Simulation summary

Compound & Space group & System & Method & Result \\
\hline
PtGe$_{2}$SSe$_{2}$ & P3m1 & - & PBEsol & mass per unit volume 7.722 g/cm3; mean NN distance 2.602 Å; unit-cell parameter a 3.817 Å; c 18.07 Å; mean distance between the platinum site and the 6 closest atoms 2.566 Å \\
LaZn2GaAl & Imm2 & at 2 GPa & AM05 & theoretical band-gap energy 0.00 eV \\
Sc$_{4}$GeSe$_{3}$ & P2/c & -2% equibiaxial strain in (001) & r²SCAN & longest Sc–X distance (X = first-shell neighbor) 2.806 Å; lattice strain perpendicular to the (001) planes 1.703 % \\
Pt$_{5}$Cu intermetallic & P$\bar{6}$2m & +5.4% shear deformation between [0001] and [1$\bar{1}$00] & r²SCAN & mean NN distance 2.730 Å; minimum distance from Pt to its nearest neighbors 2.728 Å; longest Pt–X distance (X = first-shell neighbor) 2.864 Å \\